isolated Mn⁰–Sb⁰ atom pair, lowest electronic state found, relative to the separate atoms; scalar-relativistic LDA (remark: not checked against measurements); V(r = 0.3 Å): 8083.5 eV; V(r = 0.35 Å): 5452.5 eV; V(r = 0.4 Å): 3815.6 eV; V(r = 0.45 Å): 2758.6 eV; V(r = 0.5 Å): 2014.6 eV; V(r = 0.6 Å): 1077.5 eV
monoclinic ZnGaInO4 (space group P2/m, monoclinic), F_i-Si_Ga complex, Ga and Zn ordered in rows, charge +1, spin 1/2, about C1 symmetry, nucleus: In with 6 O at 2.15 to 2.25 Å, 4.93 Å from the atom with the most spin; HSE06 hybrid DFT (remark: a lower, rearranged state exists; the isotropic part lacks core polarization); smallest-magnitude principal component of the indium-115 hyperfine interaction: -9.85 MHz; intermediate-magnitude principal value of the ¹¹⁵In hyperfine tensor: -9.96 MHz; principal ¹¹⁵In hyperfine coupling constant of largest magnitude: -10.5 MHz
rutile TiO2 with 4 Sn for Ti in 8 formula units, one quasi-random cell, stress-free, space group Cm, the ideal rutile cell's axes a ≤ b; GGA-PBEsol (remark: not checked against measurements; the cell is polar, so this may be a frozen ferroelectric's response; undoped rutile TiO2 comes out much too soft; includes local shifts around the defects); polarization P from ionic displacements and formal charges: 7.5 μC/cm2
EtCpH adsorbed on bare Cu(111), coverage 1.14 per nm², intact; rev-vdW-DF2 (remark: the same calculation in r2SCAN+rVV10 missed its lab check); adsorbate binding energy Eb (more negative = stronger binding): -0.81 eV
YAlSi (space group Cmcm), r2SCAN structure, axes a < c < b; HSE06 + Boltzmann transport with a constant mean free path (remark: not checked against measurements); transverse orbital magnetoresistance Δρ/ρ at Bλ = 100 T nm (averaged over three axes): 1.2 %; transverse orbital magnetoresistance Δρ/ρ at Bλ = 1000 T nm (averaged over three axes): 38 %; three-axis-averaged longitudinal orbital magnetoresistance at Bλ = 100 T·nm: 0.44 %; three-axis-averaged longitudinal orbital magnetoresistance at Bλ = 1000 T·nm: 15 %
beta-Ga2O3, vacancy on the Ga sublattice, octahedral Ga site, charge -3; r2SCAN meta-GGA (remark: a lower structure may have been missed; this charge state may not be the stable one); distance of the nearest oxygen neighbor from the vacancy center: 1.97 Å; distance of the 2nd closest O atom from the vacancy site: 2.21 Å; radial distance r from the vacancy to its 3rd to 4th nearest oxygen atoms: 2.28 Å; distance from the vacancy to the 5th to 6th nearest O atoms: 2.31 Å
gas-phase reaction HF + Si(OH)3(Si(OH)3) → SiH(OH)3 + SiF(OH)3, second reactant: a molecular model of an oxygen vacancy, which is an Si-Si bond; surface modeled: silica; r2SCAN-D4//ωB97X-D3(BJ) (remark: not checked against measurements); ΔH_rxn at 298 K: -177.8 kJ/mol
a-Al2O3 with an OH site density of 7.2 sites/nm², reaction C2H5O* + H2 → EtOH + H* at a full inhibitor layer of ethanol (bound by EtOH + OH* → C2H5O* + H2O; 5.4 per nm²), 1.11 nm² cell, gas at 10 Pa; transition-state theory on ωB97M-V//r2SCAN+rVV10 (remark: r2SCAN+rVV10 missed its lab check on layers' densities and losses; one patch of a glass that a learned potential made; the loss may only thin the layer; the reference surface relaxed to a lower form; the slab has a lower form); lg(r_net / s⁻¹) per site, competing pathways excluded, T = 150 °C: -18.1; lg(r_net / s⁻¹) per site, competing pathways excluded, T = 250 °C: -13.5; lg(r_net / s⁻¹) per site, competing pathways excluded, T = 350 °C: -10.8; lg(r_net / s⁻¹) per site, competing pathways excluded, T = 450 °C: -9.0
rutile TiO2 (space group P42/mnm, tetragonal), Bi_Ti, with the pure elements as reservoirs; HSE06 hybrid DFT (remark: a hybrid suits this metal reservoir poorly; not checked against measurements); defect formation energy with EF halfway between the VBM and CBM: 7.65 eV; ground-state defect charge for EF − EV = Eg/2: 1 e; formation energy at the VBM for charge state +1: 5.95 eV; formation energy at the VBM for charge state -1: 9.92 eV
beta-Si3N4 (space group P63/m, hexagonal), Be_Si, charge -2, no free-carrier scattering, 1e20 defects/cm³, averaged over directions; r2SCAN + T-matrix and Boltzmann transport (remark: this method missed its lab check on dopants that give free carriers; the change in the bonds probably reaches beyond the atoms calculated; this method makes the pure crystal's conductivity far too high); κL (300 K, defect mass perturbation only): 179 W/(m·K)
single Pt-for-Ta substitution 0.8 Å under the terminating Si plane of TaSi2(10-12); r2SCAN+rVV10 on rescaled rev-vdW-DF2 geometries (remark: the same calculation in rev-vdW-DF2 missed its lab check on pure metals); formation energy of substitutional Pt on the Ta site (referenced to the elemental solids): 0.29 eV; energy of segregation from the corresponding site 4.2 Å deep to this site (negative if favorable): -1.54 eV
AlCl3/a-HfO2, clean amorphous surface, coverage 0.84 per nm², intact; HSE06-D3//r2SCAN+rVV10 (remark: not checked against measurements; one small patch, and a learned potential made the glass; counts from the monomer, though the vapour can be largely dimers); adsorbate binding energy Eb (more negative = stronger binding): -3.87 eV